DFT results

When Ba8CuZnGa2N8 in C2/m is calculated with r²SCAN, the electric field gradient V_zz at the Ga site is -25.36 10²¹ V/m², the gallium quadrupole asymmetry parameter is 0.05, the ⁶⁹Ga nuclear quadrupole resonance frequency is 52.45 MHz and the ⁶⁹Ga quadrupolar coupling constant C_Q is 104.86 MHz. When intermetallic La3Mg in P6_3/mmc is calculated with r²SCAN (remark: the magnetic order is undecided), the magnetic moment per atom is 0.11 μ_B/atom.